Simulation summary

orthorhombic TiFePd4 in Cmmm, neutral Ti vacancy defect, 36-atom supercell | r2SCAN+rVV10 (remark: doubtful) | electronic density of states near the Fermi level (within about 0.4 eV) 0.636 states/eV per atom | spin polarization P close to the Fermi level -41.51 % | net spin magnetic moment per cell 18.83 μ_B | maximum local spin moment 3.295 μ_B
Ru5Co in R32, neutral Co vacancy, 24-atom cell | HSE | electronic density of states near the Fermi level (within about 0.4 eV) 0.759 states/eV per atom
trigonal RhCoCu2Al6 in P3m1, neutral Co-on-Al antisite (next to 6 Al, 4 Cu and 1 Rh), 30-atom supercell | r2SCAN+rVV10 | electronic density of states near the Fermi level (within about 0.4 eV) 0.389 states/eV per atom | spin polarization P close to the Fermi level -4.56 % | net spin magnetic moment per cell 2.057 μ_B | maximum local spin moment 1.895 μ_B
rhombohedral Pt2Te3 in R-3m, Sb-on-Pt substitution (next to 3 Pt and 3 Te), substituted fraction x = 1/16 | r²SCAN | electronic density of states near the Fermi level (within about 0.4 eV) 0.357 states/eV per atom
triclinic Ca3Ag4Al7 in P-1, neutral O interstitial, 28-atom supercell | r²SCAN | electronic density of states near the Fermi level (within about 0.4 eV) 0.347 states/eV per atom
Pt4InP in P4/mmm, neutral In vacancy, 24-atom cell | MS0 | electronic density of states near the Fermi level (within about 0.4 eV) 0.377 states/eV per atom
orthorhombic Mn3Co4Ni5 in Amm2, neutral Mn-on-Co antisite (next to 2 Co, 4 Mn and 6 Ni), 24-atom supercell | HSE | electronic density of states near the Fermi level (within about 0.4 eV) 0.282 states/eV per atom | spin polarization P close to the Fermi level -19.23 % | net spin magnetic moment per cell 45.89 μ_B | maximum local spin moment 3.784 μ_B
ZrTaC in P2/m | mBEEF | electronic density of states near the Fermi level (within about 0.4 eV) 0.614 states/eV per atom